Simulation summary

Calculations on an indium substitutional on nickel in trinickel silicide in Pm-3m with RPBE on r²SCAN geometries (remark: not checked against measurements) yield an In impurity formation energy, referenced to bulk In and bulk Ni of 1.91 eV. Calculations on Pt on Ta's site in Ta5N6 in P63/mcm (the lowest of the inequivalent sites) with optB86b-vdW on r²SCAN geometries (remark: not checked against measurements) yield a Pt impurity formation energy, referenced to bulk Pt and bulk Ta of 4.82 eV. Calculations on silver interstitial in amorphous Si2N2O (charge state -1, EF at midgap, averaged over the lowest-energy site of each cell) with r²SCAN+rVV10 on r²SCAN geometries (remark: not checked against measurements; a learned potential made the glass; the guest binds to a flaw of the glass in some cells) yield an E_sol (ref. bulk Ag) of 1.99 eV and an insertion energy relative to an isolated Ag atom of -1.18 eV. With PBEsol on r²SCAN geometries, we obtain for Ga on C's site in MoC in P-6m2 (rich limits set by the pure elements or spontaneous vacancies, ignoring other compounds) (remark: not checked against measurements) a defect formation energy of dissolved Ga, Mo-rich chemical potentials, bulk Ga reference of 4.40 eV and a defect formation energy of dissolved Ga, C-rich chemical potentials, bulk Ga reference of 4.85 eV. Calculations on a vanadium substitutional on silicon in trimolybdenum silicide in Pm-3n (rich limits from the elemental reference phases or the onset of spontaneous vacancy formation, neglecting secondary compound phases) with optB86b-vdW on r²SCAN geometries (remark: not checked against measurements) yield a defect formation energy of dissolved V, Mo-rich chemical potentials, bulk V reference of 0.22 eV and a defect formation energy of dissolved V, Si-rich chemical potentials, bulk V reference of 1.44 eV. With RPBE on r²SCAN geometries, we obtain for a manganese substitutional on nitrogen in TiTaN2 in I41/amd (chemically ordered alloy) (remark: not checked against measurements) a solution energy of Mn relative to bulk Mn and N2 of 5.40 eV. Calculations on a carbon interstitial defect in hafnium diboride in P6/mmm (minimum-energy position, 2 B around C, diamond as the C source) with r2SCAN (remark: not checked against measurements) yield an E_sol (no ZPE) of 5.28 eV. With r²SCAN+rVV10 on rescaled r²SCAN geometries, we obtain for B trapped at a vacancy of Zr in ZrC in Fm-3m (B next to 4 C, host C displaced off the lattice sites, including the vacancy's formation, B taken from α-rhombohedral B, removed Zr referred to the pure element) (remark: not checked against measurements) an E_sol (no ZPE) of 6.70 eV.